Computed values

According to DFT (PBEsol), AuCo2InSn4 (P-3m1) (remark: without LO-TO splitting) has a highest-frequency Γ mode without LO–TO splitting of 222 1/cm.